DFT-r2SCAN predicts that Ba at the Sr position in cubic SrTiO3 (site fraction 1/8) has an a-axis length of 3.924 Å, a ⟨d⟩ from the doped site to its 12 NNs of 2.808 Å and a ΔV/V (per-atom volumes) of 0.825 %.

MACE-MPA-0+D3(BJ) (machine-learned potential) predicts that Ca2PbI6 (space group P-31m) (remark: without LO-TO splitting) has a highest phonon wavenumber at q = 0 (without LO–TO splitting) of 178 cm⁻¹.

DFT-PBEsol predicts that the (001) surface of cubic SrRhAs (space group P213) (thickness t = 13.0 Å) has a WF of 3.45 eV.

DFT-PBEsol gives the (10-10) surface of hexagonal CoPt2 (space group P-62m) (thickness t = 18.9 Å) a density of states within about 0.2 eV of the Fermi energy of 1.102 states/eV per atom, an electron spin polarization in an energy window around EF of -60.50 % and a maximum local spin moment of 2.075 μB.

DFT-PBEsol gives tetragonal Sc4ZrN4 (space group I4/m) a formation energy from the elements of -1.84 eV per atom.

DFT-r2SCAN predicts that the (110) surface of monoclinic Cs3BAs2 (space group C2/c) (thickness t = 6.7 Å) has a calculated minimum direct band gap of 1.530 eV.

DFT-r2SCAN predicts that Sn at the Sb position (site 2 of 8) in monoclinic Ga5Al3Sb8 (space group Cm) (site fraction 1/24) (remark: doubtful) has a substitution energy E_sub of 0.79 eV.

EAM (force field) predicts that orthorhombic Ta6Mo5Co (space group Immm) has an atomic volume of 16.5 Å3/atom.

rVV10 predicts that a neutral Tl interstitial in TlAu3O6 (space group C2/m) (30-atom cell, from the pure elements) has a ΔEf of 2.15 eV.

r2SCAN-L predicts that the (100) surface of tetragonal BaPd2P4 (space group I4/mmm) (thickness t = 10.2 Å) has a calculated VBM–CBM gap of 0.00 eV.

vdW-DF2 gives the (010) surface of monoclinic HgZnSSe (space group Pm) (thickness t = 14.1 Å) an EA of 5.07 eV.

DFT-r2SCAN gives vanadium at the Ti position in cubic TiMnPtAl (space group F-43m) (site fraction 1/8) a substitution energy E_sub of 1.28 eV.

DFT-PBEsol predicts that the (110) surface of orthorhombic LaAu2 (space group Imma) (thickness t = 9.8 Å) has a WF of 3.49 eV.

DFT-r2SCAN predicts that K2NiTe2 (space group C2/m) has a K0 of 26 GPa.

DFT-r2SCAN predicts that monoclinic Sn3Ge4Si5 (space group Pm) has an a-axis length of 7.111 Å, a cell length b of 4.101 Å and a c-axis length of 10.05 Å.

DFT-HSE06 predicts that Cu8SiGe (space group P4/m) has a K0 of 131 GPa.